r²SCAN+rVV10//rev-vdW-DF2 predicts that the reaction Mo(NH)F2* + H* → Mo(NH)F* + HF* on Mo/N-terminated β-Mo2N(001) (remark: the same calculation in rev-vdW-DF2 missed its lab check) has an E_a relative to separately adsorbed reactants of 1.65 eV.